Calculated properties

PBE0@PBE run on trigonal Cd2SSe [P3m1], neutral missing Se atom (v_Se) (site 2 of 2), 32-atom cell finished: calculated width of the largest electronic gap close to EF = 2.200 eV, calculated gap between the highest occupied and lowest unoccupied levels = 2.200 eV
DFT (PBE) run on orthorhombic Ba3HfTi2O9 [Pmm2], Sr on the Ba site (Sr_Ba) (site 1 of 2), 1 in 6 finished: lattice parameter a = 4.065 Å, lattice parameter b = 12.12 Å, cell length c = 4.175 Å, mean dopant–neighbour distance over the 12 closest atoms = 2.892 Å, ΔV/V (per-atom volumes) = -1.182 %